{"compound": "O vacancy decorated with NH near the interface of amorphous HfO2 on amorphous In2O3", "system": "a-In2O3 side of interface 1, d = 6.5 Å", "method": "TASK", "remark": "one site in one model; the glass itself may hold the carrier; the passivant doesn't stay bonded at the defect; the same calculation in HSE06 missed its lab check", "E(+2/0) − EV, with EV of amorphous In2O3 [eV]": 0.44}